Calculated properties

Compound	Symmetry	System	Method	Remark	Result
D019 Ti3In	P6_3/mmc	hafnium dopant on a titanium site, site fraction 1/18	LDA	-	density of electronic states g(E) within roughly 0.4 eV on either side of the Fermi level 1.306 states/eV per atom
MgRh2BiO6	R3	carbon dopant on an oxygen site (3-fold site), site fraction 1/24	r²SCAN+rVV10	-	density of electronic states g(E) within roughly 0.4 eV on either side of the Fermi level 0.257 states/eV per atom
ZnSn2	Fm-3m	lithium dopant on a zinc site, site fraction 1/8	BEEF-vdW	doubtful	density of electronic states g(E) within roughly 0.4 eV on either side of the Fermi level 0.367 states/eV per atom
Hf5Sn4	P63/mcm	-	HSE03	-	density of electronic states g(E) within roughly 0.4 eV on either side of the Fermi level 0.434 states/eV per atom
IrAl3	P63/mmc	Bi substituting for Ir, 25% Bi	PBEsol	-	density of electronic states g(E) within roughly 0.4 eV on either side of the Fermi level 0.270 states/eV per atom
In2GaP2As	P-3m1	neutral In vacancy, 24-atom cell	optB88-vdW	-	density of electronic states g(E) within roughly 0.4 eV on either side of the Fermi level 0.467 states/eV per atom
Hf2TaS4Se2	P3m1	neutral selenium-on-tantalum antisite, 36 atoms/cell	OFR2	-	density of electronic states g(E) within roughly 0.4 eV on either side of the Fermi level 0.238 states/eV per atom
MgW4Ir5	P4/mmm	chromium dopant on a tungsten site (site 1 of 2), site fraction 1/16	PBEsol	doubtful	density of electronic states g(E) within roughly 0.4 eV on either side of the Fermi level 0.606 states/eV per atom; net spin magnetisation per cell 0.643 Bohr magnetons
HfNiAl5	P4/mmm	-	LDA	-	density of electronic states g(E) within roughly 0.4 eV on either side of the Fermi level 0.393 states/eV per atom
Ti3ZnN	P6_3/mmc	-	PBEsol	-	density of electronic states g(E) within roughly 0.4 eV on either side of the Fermi level 0.496 states/eV per atom
Nb5W3	P4/mmm	neutral W vacancy (site 1 of 2), 32-atom cell	r²SCAN	-	density of electronic states g(E) within roughly 0.4 eV on either side of the Fermi level 0.871 states/eV per atom
Mg4Pt2PdAu	R-3m	Cu substituting for Pt, 1 in 8	r²SCAN+SOC	-	density of electronic states g(E) within roughly 0.4 eV on either side of the Fermi level 0.320 states/eV per atom
Al8C3N4	R-3m	magnesium dopant on an aluminum site (next to 3 C), site fraction 1/24	r²SCAN+SOC	-	density of electronic states g(E) within roughly 0.4 eV on either side of the Fermi level 0.124 states/eV per atom
Cu3Au-type MnNi3	-	copper dopant on a nickel site, site fraction 1/24	PBEsol	-	density of electronic states g(E) within roughly 0.4 eV on either side of the Fermi level 1.126 states/eV per atom; spin polarisation in the vicinity of the Fermi level 17.67 %; net spin magnetisation per cell 36.34 Bohr magnetons; highest spin moment of any atom 3.093 Bohr magnetons
MgRh4Zn2In	P4/mmm	-	PBEsol	-	density of electronic states g(E) within roughly 0.4 eV on either side of the Fermi level 0.569 states/eV per atom
Ti2Rh5Si	Pbam	neutral silicon-on-rhodium antisite (next to 6 Rh, 2 Si and 4 Ti), 32 atoms/cell	OFR2	-	density of electronic states g(E) within roughly 0.4 eV on either side of the Fermi level 0.391 states/eV per atom
La2MnIr3Si4	P-4m2	neutral Si vacancy (site 2 of 3), 30-atom cell	HISS	-	density of electronic states g(E) within roughly 0.4 eV on either side of the Fermi level 0.432 states/eV per atom; spin polarisation in the vicinity of the Fermi level 9.03 %; net spin magnetisation per cell 12.07 Bohr magnetons; highest spin moment of any atom 4.201 Bohr magnetons
Ruddlesden–Popper Sr3Ru2O7	Ccce	bismuth dopant on a ruthenium site, site fraction 1/8	vdW-DF-cx	-	density of electronic states g(E) within roughly 0.4 eV on either side of the Fermi level 0.454 states/eV per atom; spin polarisation in the vicinity of the Fermi level -15.39 %; net spin magnetisation per cell 10.5 Bohr magnetons; highest spin moment of any atom 1.115 Bohr magnetons
Sr2MgAg4Ga3	P-4m2	neutral Ga vacancy (4-fold site), 30-atom cell	PBEsol	-	density of electronic states g(E) within roughly 0.4 eV on either side of the Fermi level 0.497 states/eV per atom
rock salt ZrC	-	sodium dopant on a zirconium site, site fraction 1/16	HSE06	-	density of electronic states g(E) within roughly 0.4 eV on either side of the Fermi level 0.224 states/eV per atom
Pd2InSb	P-6m2	Ga substituting for Sb, 1 in 8	LDA	-	density of electronic states g(E) within roughly 0.4 eV on either side of the Fermi level 0.477 states/eV per atom
V6SnGe	Pm-3	Zn substituting for Ge, 1 in 4	r²SCAN	-	density of electronic states g(E) within roughly 0.4 eV on either side of the Fermi level 1.256 states/eV per atom
MoAlO4	Cmmm	-	r²SCAN	-	density of electronic states g(E) within roughly 0.4 eV on either side of the Fermi level 0.222 states/eV per atom
Zr2Ru3In	P4/mmm	gold dopant on a ruthenium site (next to 6 Ru and 8 Zr), site fraction 1/12	mTASK	-	density of electronic states g(E) within roughly 0.4 eV on either side of the Fermi level 0.282 states/eV per atom